* C13H12AgN3O3 [P-1]: r2SCAN+rVV10 effective electron mass at 3° to the [011] direction 2.2 m0, effective electron mass at 8° to the [1−11] direction 16 m0, effective electron mass at 23° to the [110] direction 30 m0